According to B3LYP-D4/C-PCM with 12 explicit outer waters, the aqueous [Cu(H2O)6]²⁺ ion (spin-1/2 octahedral complex) has a mean Cu–O(aqua) distance of 2.157 Å, a mean number of solute–H···OH₂ hydrogen bonds to the outer waters of 12 and a mean count of accepted hydrogen bonds from outer-sphere water of 4.3.